Calculated properties

DD-PBE0 on HSE06 geometries gives N substituting for O next to Hf substituting for Al in theta-Al2O3 (charge -1, spin 1/2, on the Al site with 6 O at a mean 1.93 Å and the O site with 4 Al at a mean 1.93 Å, about Cs symmetry) a total spin population on the Al atoms of 0.27 electrons, a total spin population on the Hf atoms of 0.37 electrons, a total spin population on the N atoms of 0.00 electrons and a total spin population on the O atoms of 0.35 electrons.
PBEsol on HSE06 geometries gives Si substituting for Al next to S substituting for N in wurtzite AlN (P63mc) (charge +1, spin 1/2, about Cs symmetry) a total spin population on the Al atoms of 0.28 electrons, a total spin population on the N atoms of 0.37 electrons, a total spin population on the S atoms of 0.01 electrons and a total spin population on the Si atoms of 0.35 electrons.